Calculated properties

Compound & System & Functional & Net spin on the atom (in its Voronoi cell) [electrons] \\
\hline
silicon & carbon substitutional complexed with interstitial cobalt, charge 0, spin 1/2, about C2v symmetry, nucleus: C with 4 Si at 1.97 to 1.99 Å, part of the defect, 3.12 Å from the atom with the most spin & r2SCAN on HSE06 geometries & -0.025 \\